Computed values

* Al₅Co₆Mn (Cmmm): DFT (r2SCAN) current spin polarization (I_maj − I_min)/(I_maj + I_min) 0.00 %, smallest unscreened plasma frequency for any polarisation direction 1.72 eV, maximum directional plasma frequency ωp,max 3.88 eV, ρλ product 19.0 10⁻¹⁶ Ω m², resistivity × electron MFP, best axis 11.3 10⁻¹⁶ Ω m², (ρλ)_max (worst axis) 45.9 10⁻¹⁶ Ω m²
* Ti4Rh3 (R-3): DFT (r2SCAN) current spin polarization (I_maj − I_min)/(I_maj + I_min) 0.00 %, smallest unscreened plasma frequency for any polarisation direction 2.61 eV, maximum directional plasma frequency ωp,max 3.36 eV, ρλ product 15.2 10⁻¹⁶ Ω m², resistivity × electron MFP, best axis 11.8 10⁻¹⁶ Ω m², (ρλ)_max (worst axis) 17.9 10⁻¹⁶ Ω m²
* ReMnIr6 (P4/mmm): DFT (r2SCAN) current spin polarization (I_maj − I_min)/(I_maj + I_min) 0.00 %, smallest unscreened plasma frequency for any polarisation direction 3.13 eV, maximum directional plasma frequency ωp,max 5.86 eV, ρλ product 9.8 10⁻¹⁶ Ω m², resistivity × electron MFP, best axis 7.4 10⁻¹⁶ Ω m², (ρλ)_max (worst axis) 27.4 10⁻¹⁶ Ω m²
* AlCuFe (P4/nmm): DFT (r2SCAN) current spin polarization (I_maj − I_min)/(I_maj + I_min) 64 %, smallest unscreened plasma frequency for any polarisation direction 5.65 eV, maximum directional plasma frequency ωp,max 5.96 eV, ρλ product 11.0 10⁻¹⁶ Ω m², resistivity × electron MFP, best axis 9.9 10⁻¹⁶ Ω m², (ρλ)_max (worst axis) 13.8 10⁻¹⁶ Ω m²
* CaF2-type CoSi₂: DFT (r2SCAN) current spin polarization (I_maj − I_min)/(I_maj + I_min) 0.00 %, smallest unscreened plasma frequency for any polarisation direction 6.54 eV, maximum directional plasma frequency ωp,max 6.54 eV, ρλ product 9.3 10⁻¹⁶ Ω m², resistivity × electron MFP, best axis 9.3 10⁻¹⁶ Ω m², (ρλ)_max (worst axis) 9.3 10⁻¹⁶ Ω m²
* MnIr3 (I4/mmm): DFT (r2SCAN) current spin polarization (I_maj − I_min)/(I_maj + I_min) 0.00 %, smallest unscreened plasma frequency for any polarisation direction 3.61 eV, maximum directional plasma frequency ωp,max 5.89 eV, ρλ product 8.3 10⁻¹⁶ Ω m², resistivity × electron MFP, best axis 6.8 10⁻¹⁶ Ω m², (ρλ)_max (worst axis) 14.9 10⁻¹⁶ Ω m²
* ZnNi₆Mn (P4/mmm): DFT (r2SCAN) current spin polarization (I_maj − I_min)/(I_maj + I_min) 59 %, smallest unscreened plasma frequency for any polarisation direction 5.44 eV, maximum directional plasma frequency ωp,max 5.69 eV, ρλ product 9.4 10⁻¹⁶ Ω m², resistivity × electron MFP, best axis 8.7 10⁻¹⁶ Ω m², (ρλ)_max (worst axis) 9.8 10⁻¹⁶ Ω m²
* Al₉NiCoRb (P6̄m2): DFT (r2SCAN) current spin polarization (I_maj − I_min)/(I_maj + I_min) 0.00 %, smallest unscreened plasma frequency for any polarisation direction 2.58 eV, maximum directional plasma frequency ωp,max 4.45 eV, ρλ product 37.5 10⁻¹⁶ Ω m², resistivity × electron MFP, best axis 21.2 10⁻¹⁶ Ω m², (ρλ)_max (worst axis) 60.6 10⁻¹⁶ Ω m²
* Al₂NiEr (Cmcm): DFT (r2SCAN) current spin polarization (I_maj − I_min)/(I_maj + I_min) 0.00 %, smallest unscreened plasma frequency for any polarisation direction 3.17 eV, maximum directional plasma frequency ωp,max 4.88 eV, ρλ product 17.2 10⁻¹⁶ Ω m², resistivity × electron MFP, best axis 11.8 10⁻¹⁶ Ω m², (ρλ)_max (worst axis) 25.8 10⁻¹⁶ Ω m²
* Al₈Mn₄Zr (I4/mmm): DFT (r2SCAN) current spin polarization (I_maj − I_min)/(I_maj + I_min) 40 %, smallest unscreened plasma frequency for any polarisation direction 3.06 eV, maximum directional plasma frequency ωp,max 3.55 eV, ρλ product 18.9 10⁻¹⁶ Ω m², resistivity × electron MFP, best axis 17.7 10⁻¹⁶ Ω m², (ρλ)_max (worst axis) 21.8 10⁻¹⁶ Ω m²
* AlFePa (P6̄2m): DFT (r2SCAN) current spin polarization (I_maj − I_min)/(I_maj + I_min) 35 %, smallest unscreened plasma frequency for any polarisation direction 2.21 eV, maximum directional plasma frequency ωp,max 3.14 eV, ρλ product 19.1 10⁻¹⁶ Ω m², resistivity × electron MFP, best axis 13.1 10⁻¹⁶ Ω m², (ρλ)_max (worst axis) 24.8 10⁻¹⁶ Ω m²
* Ga₂IrNi₅ (Pbam): DFT (r2SCAN) current spin polarization (I_maj − I_min)/(I_maj + I_min) 13 %, smallest unscreened plasma frequency for any polarisation direction 3.27 eV, maximum directional plasma frequency ωp,max 3.87 eV, ρλ product 13.2 10⁻¹⁶ Ω m², resistivity × electron MFP, best axis 10.6 10⁻¹⁶ Ω m², (ρλ)_max (worst axis) 15.0 10⁻¹⁶ Ω m²